Task: estimate the r2SCAN result for an interstitial F atom (F_i) in Ti2HfN2 (space group Immm, No. 71).
Answer: binding energy of a single interstitial F atom 3.36 eV, relaxation volume Ω_rel of an interstitial fluorine atom 3.5 Å^3 and change in total cell magnetisation on addition of one fluorine atom 0.00 μB

Task: estimate the r2SCAN result for an interstitial F atom (F_i) in Pt4Sr2Si2As (space group I-4m2, No. 119) (remark: with the framework broken).
Answer: binding energy of a single interstitial F atom 2.95 eV

Task: estimate the r2SCAN result for an interstitial F atom (F_i) in AlMo2Nb2C3 (space group P6_3/mmc, No. 194).
Answer: binding energy of a single interstitial F atom 2.69 eV, relaxation volume Ω_rel of an interstitial fluorine atom 6.7 Å^3 and change in total cell magnetisation on addition of one fluorine atom 0.00 μB

Q: What does PBEsol give for an interstitial F atom (F_i) in NbCaB4 (space group P6/mmm, No. 191)?
A: The binding energy of a single interstitial F atom is 1.13 eV, the relaxation volume Ω_rel of an interstitial fluorine atom is 10.1 Å^3 and the change in total cell magnetisation on addition of one fluorine atom is 0.00 μB.

Q: What does r2SCAN give for interstitial F in rock-salt CdS (space group Fm-3m) (remark: may include the filling of a band)?
A: The binding energy of a single interstitial F atom is 0.60 eV.

Task: estimate the r2SCAN result for an interstitial F atom (F_i) in Ta2Zr3C5 (space group R-3m, No. 166).
Answer: binding energy of a single interstitial F atom -0.92 eV, relaxation volume Ω_rel of an interstitial fluorine atom 9.9 Å^3 and change in total cell magnetisation on addition of one fluorine atom 0.00 μB

Q: What does r2SCAN give for interstitial F in L12 ScAl3 (space group Pm-3m)?
A: The binding energy of a single interstitial F atom is 2.11 eV, the relaxation volume Ω_rel of an interstitial fluorine atom is 13.7 Å^3 and the change in total cell magnetisation on addition of one fluorine atom is 0.00 μB.

Q: What does r2SCAN give for interstitial F in Hf2BBi (space group P63/mmc)?
A: The binding energy of a single interstitial F atom is 2.61 eV, the relaxation volume Ω_rel of an interstitial fluorine atom is 11.5 Å^3 and the change in total cell magnetisation on addition of one fluorine atom is 0.00 μB.